GGA-PBEsol run on Si (silicon), (001) surface, hydrogen-terminated film, 6.8 Å thick finished: VBM depth below vacuum = 5.24 eV
HSE run on monoclinic CrPS4 (chromium thiophosphate) (C2/m), sheet, 1-layer finished: VBM depth below vacuum = 6.62 eV
r²SCAN run on monoclinic GaNbO4 (gallium niobate) (C2/m), (001) surface, 6.3 Å thick finished: VBM depth below vacuum = 7.17 eV
GGA-PBEsol run on BaLa2Cl8 (C2/m), (100) surface, 8.4 Å film finished: VBM depth below vacuum = 7.46 eV